Calculated properties

According to r2SCAN+D3(BJ), Ga₄Se₃S in P3m1 has a Hill-averaged shear modulus G_H of 20.27 GPa, a Young's modulus (Voigt–Reuss–Hill average) of 50.33 GPa, a second-order elastic constant C11 of 107.8 GPa, a second-order elastic constant C12 of 27.88 GPa and a second-order elastic constant C13 of 9.11 GPa.
According to SevenNet-0 (machine-learned potential), TaVN₂ in P6̄ has a Hill-averaged shear modulus G_H of 48.16 GPa, a Young's modulus (Voigt–Reuss–Hill average) of 136.3 GPa, a second-order elastic constant C11 of 286.3 GPa, a second-order elastic constant C12 of 231.2 GPa, a second-order elastic constant C13 of 230.6 GPa and a second-order elastic constant C33 of 527.9 GPa.
According to optB88-vdW, cadmium telluride (CdTe) in P6₄22 (remark: doubtful: the cell's symmetry or starting geometry may have kept it from a lower structure) has a Hill-averaged shear modulus G_H of 14.94 GPa, a Young's modulus (Voigt–Reuss–Hill average) of 39.70 GPa, a ν (Hill average) of 0.328, a longitudinal sound speed in the polycrystalline material of 3.108 km s⁻¹, a transverse acoustic velocity v_T in polycrystalline form of 1.571 km s⁻¹ and an elastic-constant Debye temperature T_D of 163.6 K. Experimentally, CdTe (F-43m) has a shear modulus of 13.9 GPa (polycrystal). Experimentally, CdTe (sphalerite, F-43m) has a Debye temperature of 158 K (best fit to thermal property data). Experimentally, CdTe (zincblende, F-43m) has a Young's modulus of 37 GPa, a Poisson's ratio of 0.41, a longitudinal speed of sound of 3.35 km/s and a transverse speed of sound of 1.7 km/s (300 K).
At the r²SCAN level, argutite (germanium oxide) shows a Hill-averaged shear modulus G_H of 148.6 GPa, a Young's modulus (Voigt–Reuss–Hill average) of 372.4 GPa, a second-order elastic constant C11 of 327.9 GPa, a second-order elastic constant C12 of 185.5 GPa and a second-order elastic constant C13 of 179.2 GPa. Experimentally, GeO2 (P42/mnm) has a shear modulus of 150.9 GPa (rutile, 293 K, Hill average of single-crystal elastic constants, ultrasonic pulse), a Young's modulus of 378 GPa (tetragonal, isotropic average), a C11 of 337.2 GPa (rutile structure, 298 K), a C12 of 188.2 GPa (rutile structure, 298 K) and a C13 of 187.4 GPa (rutile structure, 298 K).
According to SevenNet-l3i5 (machine-learned potential), rutile manganese difluoride in P4₂/mnm has a Hill-averaged shear modulus G_H of 24.98 GPa, a Young's modulus (Voigt–Reuss–Hill average) of 67.72 GPa, a ν (Hill average) of 0.355, a longitudinal sound speed in the polycrystalline material of 5.461 km s⁻¹, a transverse acoustic velocity v_T in polycrystalline form of 2.588 km s⁻¹ and an elastic-constant Debye temperature T_D of 361.5 K. Experiment gives it a shear modulus of 31.65 GPa (rutile, 300 K, Hill average of single-crystal constants, pulse ultrasonic), a Poisson's ratio of 0.346 (rutile, 298 K, Hill average from single-crystal elastic constants, ultrasonic pulse), a longitudinal speed of sound of 5.742 km/s (rutile, 293 K, Hill average of single-crystal constants, pulse ultrasonic), a transverse speed of sound of 2.802 km/s (rutile, 298 K, isotropic Hill average from single-crystal elastic constants, ultrasonic pulse) and a Debye temperature of 367 K (rutile type, derived from elastic constants).
According to r²SCAN, Ga2PAs in Pmn21 has a Hill-averaged shear modulus G_H of 52.72 GPa, a Young's modulus (Voigt–Reuss–Hill average) of 129.7 GPa, a ν (Hill average) of 0.230, an estimated Vickers hardness (empirical correlation) of 7.961 GPa and a longitudinal sound speed in the polycrystalline material of 5.625 km s⁻¹.
At the PET-OMat-S (machine-learned potential) level, MoCrSb₄ in P2/m shows a Hill-averaged shear modulus G_H of 34.56 GPa and a Young's modulus (Voigt–Reuss–Hill average) of 85.14 GPa.
According to GGA-PBE, hexagonal diamond Si in P63/mmc has a Hill-averaged shear modulus G_H of 61.13 GPa, a Young's modulus (Voigt–Reuss–Hill average) of 149.1 GPa, an energy relative to the diamond cubic phase of 11.16 meV atom⁻¹, a ν (Hill average) of 0.220 and an estimated Vickers hardness (empirical correlation) of 9.230 GPa. When Si (Fd-3m) is measured, the shear modulus is 64 GPa (300 K) and the Young's modulus is 165 GPa (single crystal, whisker). When Si (cubic, Fd-3m) is measured, the Knoop hardness is 1150 kgf/mm² (298 K). When Si (diamond, Fd-3m) is measured, the Poisson's ratio is 0.22 (single crystal).
According to MACE-MPA-0 (machine-learned potential), Ag₂TaNbO₆ in R3 has a Hill-averaged shear modulus G_H of 39.04 GPa, a Young's modulus (Voigt–Reuss–Hill average) of 105.9 GPa, a second-order elastic constant C11 of 201.8 GPa, a second-order elastic constant C12 of 103.2 GPa, a second-order elastic constant C13 of 82.62 GPa and a second-order elastic constant C33 of 176.9 GPa.
According to SevenNet-0+D3(BJ) (machine-learned potential), Sn3ZnO4 in Fmm2 (remark: doubtful: it relaxed to a cell whose proportions differ from the given one's by over 8%) has a Hill-averaged shear modulus G_H of 12.28 GPa, a Young's modulus (Voigt–Reuss–Hill average) of 31.17 GPa, a max. Γ phonon freq. (computed cell) of 506.5 cm⁻¹, a ΔE relative to the Pmm2 ordered structure (35% unlike pairs) of 1.371 meV atom⁻¹ and a ν (Hill average) of 0.269.
According to PET-OMAD-S (machine-learned potential), Li₄Au₂SnPb in R3m has a Hill-averaged shear modulus G_H of 18.52 GPa, a Young's modulus (Voigt–Reuss–Hill average) of 50.19 GPa, a second-order elastic constant C11 of 101.5 GPa, a second-order elastic constant C12 of 41.63 GPa, a second-order elastic constant C13 of 31.23 GPa and a second-order elastic constant C33 of 107.6 GPa.
At the MACE-MPA-0 (machine-learned potential) level, GeHfO₄ in P4̄2₁m shows a Hill-averaged shear modulus G_H of 99.79 GPa, a Young's modulus (Voigt–Reuss–Hill average) of 254.2 GPa, a second-order elastic constant C11 of 239.8 GPa, a second-order elastic constant C12 of 153.1 GPa, a second-order elastic constant C13 of 129.7 GPa and a second-order elastic constant C33 of 408.2 GPa.
At the GGA-PBE level, B2 TiZn shows a Hill-averaged shear modulus G_H of 49.53 GPa, a Young's modulus (Voigt–Reuss–Hill average) of 129.7 GPa, a second-order elastic constant C11 of 135.2 GPa, a second-order elastic constant C12 of 102.0 GPa, a second-order elastic constant C44 of 98.71 GPa and a ν (Hill average) of 0.309.
According to GGA-PBEsol, SnSiO₄ in F4̄3m has a Hill-averaged shear modulus G_H of 22.20 GPa, a Young's modulus (Voigt–Reuss–Hill average) of 62.39 GPa, a second-order elastic constant C11 of 124.3 GPa, a second-order elastic constant C12 of 101.9 GPa and a second-order elastic constant C44 of 34.99 GPa.
At the MACE-MPA-0 (machine-learned potential) level, Ta5TiN3 in Cm shows a Hill-averaged shear modulus G_H of 106.9 GPa, a Young's modulus (Voigt–Reuss–Hill average) of 285.9 GPa, a ν (Hill average) of 0.337, a longitudinal sound speed in the polycrystalline material of 5.625 km s⁻¹, a transverse acoustic velocity v_T in polycrystalline form of 2.788 km s⁻¹ and an elastic-constant Debye temperature T_D of 392.8 K.
At the PET-OMat-S (machine-learned potential) level, CaAl2Si2-type BaCd₂As₂ in P3̄m1 shows a Hill-averaged shear modulus G_H of 24.46 GPa, a Young's modulus (Voigt–Reuss–Hill average) of 61.69 GPa, a second-order elastic constant C11 of 78.99 GPa, a second-order elastic constant C12 of 24.45 GPa, a second-order elastic constant C13 of 25.69 GPa and a second-order elastic constant C33 of 77.29 GPa.